Q: What does HSE06 give for MgS [P4/m]?
A: The calculated band gap is 2.52 eV.

Task: estimate the r2SCAN+rVV10 result for InHf3S6 [P-31m].
Answer: calculated band gap 0.00 eV

Task: estimate the G0W0 with spin-orbit coupling result for Ac4CdP4Te [P3m1].
Answer: calculated band gap 0.77 eV

Q: What does r2SCAN give for KGaTe2 [I4/mcm]?
A: The density is 4.63 g/cm³, the energy above competing phases is -41 meV/atom and the cohesive energy is 2.90 eV/atom.

Task: estimate the HSE06 result for CuMg30AlO32 [P4/mmm].
Answer: energy of the cheapest swap of two unlike atoms 0.12 eV

Task: estimate the r2SCAN result for Sr6PtTi5O18 [C2/m].
Answer: density 5.77 g/cm³, energy above competing phases -2 meV/atom and cohesive energy 6.20 eV/atom

Q: What does r2SCAN give for Hf3Pt3Sb4 [I-43d]?
A: The formation energy is -0.79 eV per atom.

Q: What does PBEsol give for MgPt3In5Te(111) [Fmm2]?
A: The surface energy is 0.82 J/m².

Task: estimate the r2SCAN result for YPtGe(201) [Pnma].
Answer: work function 3.56 eV

Task: estimate the PBEsol result for Sc6Ta3C6S2Br [P-3m1].
Answer: net magnetic moment 0.00 μB per atom

Q: What does r2SCAN give for PdSnTe [Pbca]?
A: The net magnetic moment is 0.00 μB per atom.

Q: What does r2SCAN give for the (221) surface of SrB3C3 [Pm-3n]?
A: The surface energy is 1.18 J/m².

Task: estimate the r2SCAN result for Cs2NdTbTe4 [Pmma] (remark: 4f levels left out).
Answer: calculated band gap 1.64 eV

Task: estimate the r2SCAN+rVV10 result for Hg3Cd8MoTe8Se4(001) [Cm] (remark: perhaps lowered by a distortion).
Answer: surface energy 0.38 J/m²

Q: What does r2SCAN+rVV10 give for willemite (Zn2SiO4)?
A: The electrons' distance to the next band at their edge is 2.99 eV, the holes' least distance to the next band, among the states near their edge is 0.00 eV, the hole mass in the lightest direction is 4.83 mₑ, the hole mass in the heaviest direction is 5.35 mₑ, the distance from the holes' edge to the other spin's is 0.00 eV and the holes' distance to the next band at their edge is 0.10 eV.

Task: estimate the PBEsol result for Pr2HoTaN4 [C2/c].
Answer: bulk modulus 186 GPa

Q: What does r2SCAN give for Al2N [P3m1]?
A: The net magnetic moment is 0.00 μB per atom.

Task: estimate the HSE06 result for Li3Ba5Ag2Te5F5 [P-4].
Answer: calculated band gap 3.05 eV

Q: What does r2SCAN give for ThPa3V5Si3O28 [P1]?
A: The calculated band gap is 2.96 eV.

Task: estimate the r2SCAN result for CsCo4O8 [P63/mmc].
Answer: shear modulus 19 GPa and Young's modulus 52 GPa

Task: estimate the r2SCAN result for CoNi2CuGa6 [P3m1].
Answer: net magnetic moment 0.00 μB per atom

Q: What does r2SCAN give for Li3CuHgZnSnSiS8 [P1]?
A: The density is 3.80 g/cm³, the energy above competing phases is 12 meV/atom and the cohesive energy is 3.52 eV/atom.

Task: estimate the HSE06 result for AgMg2GaSe4 [Pmn21].
Answer: calculated band gap 2.57 eV

Q: What does r2SCAN+U, at the ground state's structure give for Rb5Gd2Sc3O10 [P2/c]?
A: The estimated depth of Ce³⁺'s 5d level below the conduction band is 0.27 eV.